DFT results

Within r2SCAN+rVV10//rev-vdW-DF2, the reaction Mo(PhEt)2* + O* → Mo(cyclo[C(CHCH3)CHCHCHCHCH])(PhEt)* + OH* on Mo(111) (PhEt: ethylbenzene) (remark: this method puts whole depositions too far uphill) is found to have a reaction energy (each species adsorbed separately) of -3.71 eV.
The etch step *RuO + *F → RuOF(g) (the Ru is an adatom, and takes F from the terrace) on Ru(0001) with 4.0 F per nm² on its terrace (1.01 nm² cell) was studied in rev-vdW-DF2//r2SCAN+rVV10 (remark: not checked against measurements; a structure isn't fully relaxed; its electronic state is in doubt), where its reaction energy (to the adsorbed products, before desorption) equals 0.00 eV.
The etch step (*Ge)SiF3 → *GeF + SiF2(g) (SiF2 leaving; once the site has reacted with 2 F2; Ge in place of three of the site's Si neighbours) on (2×1)-reconstructed Si(100) carrying one F on every dimer atom (1.18 nm² slab cell) was studied in r2SCAN+rVV10 (remark: not checked against measurements), where its reaction energy (to the adsorbed products, before desorption) equals 2.93 eV.
Within r2SCAN+rVV10//rev-vdW-DF2, the reaction RhO(EtCp)* → Rh(EtCp)* + O* on Rh(211) (remark: this method puts whole depositions too far uphill; a bond is so stretched that an adsorbate may be little more than its pieces; the slab's lower magnetic state isn't used) is found to have a reaction energy (each species adsorbed separately) of 0.03 eV.
The reaction O-H* + AlMe2(OiPr) → O-AlMe2* + iPrOH (AlMe2(OiPr) = isopropoxodimethylaluminium) on methylated amorphous SiO2 with 2.8 Si-CH3/nm² and 1.4 OH/nm² (model of SiOCH) (in-plane cell area 1.45 nm²) was studied in HSE06-D3(BJ)//r2SCAN+rVV10 (remark: not checked against measurements; one patch of a glass that a learned potential made; the slab may have a lower form), where its reaction energy (from the separated reactants to the adsorbed products) equals -2.09 eV, its reaction energy (from the separated reactants to the separated products) equals -0.65 eV and its desorption energy of the gaseous product equals 1.43 eV.